First-principles data

LiZnPO4·H2O (space group Pna21) by r2SCAN → max. energy harvesting FoM 1.4 GPa
NH$_{4}$FePO$_{4}$·H$_{2}$O (space group No. 7) by r2SCAN+U+rVV10 and HSE06 → max. energy harvesting FoM 2.6 GPa
RbSb(SO4)F2 (space group Pna21) by r2SCAN → max. energy harvesting FoM 0.82 GPa